Computed values

[binary-encounter-Bethe (BEB) theory on Hartree-Fock orbitals with an ωB97M-V threshold] gaseous BHBr, name: bromohydridoboron (remark: this method missed its lab check): maximum total ionisation cross section by electron impact = 6.41 Å²
[binary-encounter-Bethe (BEB) theory on G0W0 levels//ωB97X-D3(BJ)] gaseous SrI2, name: strontium diiodide (remark: this method missed its lab check): maximum total ionisation cross section by electron impact = 16.4 Å²
[binary-encounter-Bethe (BEB) theory on G0W0 levels//ωB97X-D3(BJ)] gaseous GaMe3(NMe3), name: trimethyl(trimethylamine)gallium (remark: this method missed its lab check): maximum total ionisation cross section by electron impact = 24.7 Å²
[binary-encounter-Bethe (BEB) theory on G0W0 levels//ωB97X-D3(BJ)] gaseous In(C5Me5)Me2, name: dimethyl(pentamethylcyclopentadienyl)indium (remark: this method missed its lab check): maximum total ionisation cross section by electron impact = 39.4 Å²